Calculated properties

When BiSrBaSbO6 (R3) is calculated with r2SCAN with the gap of HSE06, with independent particles, the imaginary refractive index k of the film at 193 nm is 0.85 and the film n at 193 nm is 2.01.
When InCu5Y12 (Immm) is calculated with r2SCAN, with independent particles, the imaginary refractive index k of the film at 193 nm is 1.49, the film n at 193 nm is 1.10 and the film thickness required to reach an optical density of 3 at 193 nm is 75 nm.
We ran r2SCAN, with independent particles on MgIr3 (Imm2) and found that its imaginary refractive index k of the film at 193 nm is 1.63, its film n at 193 nm is 1.36 and its film thickness required to reach an optical density of 3 at 193 nm is 67 nm.
When SnNi2Mg2 (Immm) is calculated with r2SCAN, with independent particles, the imaginary refractive index k of the film at 193 nm is 1.90, the film n at 193 nm is 0.95 and the film thickness required to reach an optical density of 3 at 193 nm is 60 nm.
When Tb3Sb5O12 (I-43m) is calculated with r2SCAN with the gap of HSE06, with independent particles, the imaginary refractive index k of the film at 193 nm is 0.89 and the film n at 193 nm is 2.32.
When MnVP (Pnma) is calculated with r2SCAN, with independent particles, the imaginary refractive index k of the film at 193 nm is 2.18 and the film n at 193 nm is 2.04.
When CuGdO2 (R-3m) is calculated with r2SCAN+U with the gap of HSE06, with independent particles, the imaginary refractive index k of the film at 193 nm is 0.87 and the film n at 193 nm is 1.90.
We ran r2SCAN+rVV10 with the gap of HSE06, with independent particles on Li2B2S5 (C2/c) and found that its imaginary refractive index k of the film at 193 nm is 0.97 and its film n at 193 nm is 3.06.
We ran r2SCAN+rVV10 with the gap of HSE06, with independent particles on Bi2OF4 (C2/c) and found that its imaginary refractive index k of the film at 193 nm is 0.50 and its film n at 193 nm is 3.04.
We ran r2SCAN, with independent particles on InV3N (Pm-3m) and found that its imaginary refractive index k of the film at 193 nm is 2.54, its film n at 193 nm is 1.74 and its film thickness required to reach an optical density of 3 at 193 nm is 42 nm.
We ran r2SCAN, with independent particles on Zr2Sb3 (R-3) and found that its imaginary refractive index k of the film at 193 nm is 2.06, its film n at 193 nm is 1.57 and its film thickness required to reach an optical density of 3 at 193 nm is 53 nm.
We ran r2SCAN, with independent particles on GdNiAl2 (Cmcm) and found that its imaginary refractive index k of the film at 193 nm is 2.09 and its film n at 193 nm is 1.42.
We ran r2SCAN, with independent particles on γ-Ga (Cmcm) and found that its imaginary refractive index k of the film at 193 nm is 2.22, its film n at 193 nm is 0.24 and its film thickness required to reach an optical density of 3 at 193 nm is 54 nm.
We ran r2SCAN, with independent particles on L12 CuNi3 and found that its imaginary refractive index k of the film at 193 nm is 1.91 and its film n at 193 nm is 1.18.
When B20 CoSi (P213) is calculated with r2SCAN, with independent particles, the imaginary refractive index k of the film at 193 nm is 2.35, the film n at 193 nm is 2.96 and the film thickness required to reach an optical density of 3 at 193 nm is 43 nm.
When KAg3Te2 (C2/m) is calculated with r2SCAN+rVV10 with the gap of HSE06, with independent particles, the imaginary refractive index k of the film at 193 nm is 1.84 and the film n at 193 nm is 1.46.
When Bi2Ge2Se5 (P-3m1) is calculated with r2SCAN+D4 with the gap of HSE06, with independent particles, the imaginary refractive index k of the film at 193 nm is 1.54 and the film n at 193 nm is 0.68.
We ran r2SCAN, with independent particles on Bi6La5Ba (C2/m) and found that its imaginary refractive index k of the film at 193 nm is 2.22, its film n at 193 nm is 1.15 and its film thickness required to reach an optical density of 3 at 193 nm is 50 nm.
We ran r2SCAN, with independent particles on mu-Nb6Fe7 (R-3m) and found that its imaginary refractive index k of the film at 193 nm is 2.45 and its film n at 193 nm is 1.05.
We ran r2SCAN+rVV10, with independent particles on BaInAs (P4/nmm) and found that its imaginary refractive index k of the film at 193 nm is 1.90 and its film n at 193 nm is 1.22.
When Mn2Co (Cmcm) is calculated with r2SCAN, with independent particles, the imaginary refractive index k of the film at 193 nm is 1.94, the film n at 193 nm is 1.04 and the film thickness required to reach an optical density of 3 at 193 nm is 58 nm.
We ran r2SCAN, with independent particles on RhNiGe4 (P4/mmm) and found that its imaginary refractive index k of the film at 193 nm is 2.56, its film n at 193 nm is 1.20 and its film thickness required to reach an optical density of 3 at 193 nm is 43 nm.
We ran r2SCAN, with independent particles on NdPd6Au5 (Immm) and found that its imaginary refractive index k of the film at 193 nm is 1.66 and its film n at 193 nm is 1.39.
When GaAu3Ba4 (Pmm2) is calculated with r2SCAN+rVV10, with independent particles, the imaginary refractive index k of the film at 193 nm is 1.37 and the film n at 193 nm is 0.93.